Calculated properties

With r²SCAN, we obtain for GdAuTi2O6 (space group Pmc21) a formation energy of -2.84 eV per atom. Calculations on PtHfS4 (space group P-3m1) with r2SCAN+rVV10 yield a formation energy of -1.12 eV per atom. With r2SCAN+rVV10, we obtain for BaCa2P2 (space group P-3m1) a formation energy of -1.36 eV per atom. Calculations on CuNbMoO6 (space group Cm) with r²SCAN yield a formation energy of -2.09 eV per atom. Calculations on HfZrTa2O9 (space group C2/m) with HSE yield a formation energy of -3.21 eV per atom. With r2SCAN+rVV10, we obtain for α-TiNBr (space group Pmmn) a formation energy of -1.64 eV per atom. Calculations on Y3Zn2Al2Ge4As (space group R3m) with r²SCAN yield a formation energy of -0.73 eV per atom. Calculations on Li2CdGa2O5 (space group C222) with HSE yield a formation energy of -1.85 eV per atom. With r²SCAN, we obtain for LiTl2FeF6 (space group Fm-3m) a formation energy of -2.50 eV per atom. Calculations on La3SbTe2 (space group Immm) with r2SCAN+rVV10 yield a formation energy of -1.77 eV per atom. Calculations on Bi4Te (space group P3m1) with r2SCAN+rVV10 yield a formation energy of -0.06 eV per atom. Calculations on Cu2HgSnTe4 (space group I-4) with r2SCAN+rVV10 yield a formation energy of -0.16 eV per atom. Calculations on Sn2SbSe (space group P4/mmm) with r²SCAN yield a formation energy of -0.17 eV per atom. With r²SCAN, we obtain for K6SrBi (space group P4/nmm) a formation energy of -0.30 eV per atom. With r²SCAN, we obtain for Mg2GaAlO5 (space group Ima2) a formation energy of -2.73 eV per atom. Calculations on GaSb (space group Pbam) with r2SCAN+rVV10 yield a formation energy of -0.15 eV per atom. Experiment gives GaSb (F-43m) a formation enthalpy of -41.8 kJ/mol (298 K). With r2SCAN+U, we obtain for MgV2O4 (space group I41/a) a formation energy of -2.70 eV per atom. With r²SCAN, we obtain for BeAl4S7 (space group Cc) a formation energy of -1.24 eV per atom. With GGA-PBEsol, we obtain for Ba5Tl3 (space group P63/mcm) a formation energy of -0.32 eV per atom. Calculations on NaBiSe2 (space group I41/amd) with r2SCAN+rVV10 yield a formation energy of -0.82 eV per atom. Calculations on (NO2)B2F7 (space group C2/c) with r2SCAN+rVV10 yield a formation energy of -2.25 eV per atom. With r²SCAN, we obtain for Ca3Pr5Zn4 (space group P4/mmm) a formation energy of -0.21 eV per atom. Calculations on MgNiMnF6 (space group Pna21) with r2SCAN+U yield a formation energy of -3.03 eV per atom. With r²SCAN, we obtain for LN-type ZnSnO3 a formation energy of -1.74 eV per atom.